First-principles data

- YSc<sub>2</sub>Ga<sub>2</sub>N<sub>5</sub> [I4mm, tetragonal], at the lattice parameters of YSc<sub>2</sub>In<sub>2</sub>N<sub>5</sub>: DFT-PBEsol ⟨d<sub>NN</sub>⟩ 2.129 Å, mean bond length between the Ga site and its 6 nearest neighbours 2.322 Å
- MoGeSi [I4mm], +1.5% biaxial strain in the (001) plane: DFT-PBEsol (remark: doubtful) density of states N(E) averaged over approximately E<sub>F</sub> ± 0.2 eV 0.114 states/eV per atom
- La<sub>4</sub>CuInO<sub>8</sub> [C2/m, monoclinic]: r2SCANh computed E<sub>g</sub>^dir 1.239 eV
- Ba6SiGeO10 [I-42m], -1% biaxial strain in the (110) plane: vdW-DF-C09 computed energy band gap 3.3 eV
- B<sub>4</sub>N<sub>3</sub>P [Imm2, orthorhombic]: PBE+D3(BJ) (remark: doubtful) hole eff. mass (directional harmonic avg.) 0.441 m_e
- Ru<sub>2</sub>Ni<sub>3</sub>Si<sub>10</sub> [I4/mmm, tetragonal]: DFT (LDA) computed energy band gap 0.0 eV
- Ba<sub>2</sub>CuCrF<sub>8</sub> [Fmmm, orthorhombic]: PET-OMat-S (machine-learned potential) cell volume per atom 17 Å³/atom
- In2Al2GaAs5 [C2]: PET-OMat-S (machine-learned potential) cell volume per atom 26 Å³/atom
- Sn<sub>2</sub>PbSi [R3m, rhombohedral], at the lattice parameters of Sn<sub>2</sub>GeSi: DFT-r2SCAN ⟨d<sub>NN</sub>⟩ 2.566 Å, mean bond length between the Pb site and its 4 nearest neighbours 2.637 Å
- zinc-blende GaAs [F-43m], +1.5% biaxial strain in the (001) plane: GFN1-xTB (tight binding) lowest optical phonon frequency at Γ (imaginary shown as negative) 206.6 cm⁻¹
- Ga<sub>5</sub>P<sub>2</sub>As<sub>3</sub> [Imm2, orthorhombic], -1% uniaxial strain parallel to [010]: DFT-PBEsol longest Ga–neighbour distance in the first coordination sphere 2.441 Å, average Poisson strain 0.224 %
- SnSi<sub>3</sub>C<sub>4</sub> [P-43m, cubic], -0.5% (111) biaxial strain: MACE-MPA-0 (machine-learned potential) strain energy per atom 0.786 meV atom⁻¹, average in-plane stress (tensile positive) -2.154 GPa